Task: estimate the r²SCAN+SOC result for the V_Sc⁰ defect (site 2 of 2) in CuSc₄C₂Sb (P-6m2) (32-atom cell, μi = μi(pure element)).
Answer: ΔEf 3.37 eV